compound; symmetry; functional; average DOS within approximately ±0.2 eV of the Fermi level [states/eV per atom]; energy relative to the P21/m phase [meV/atom]
BaBi2; Cmcm; r2SCAN+SOC; 0.436; 20.20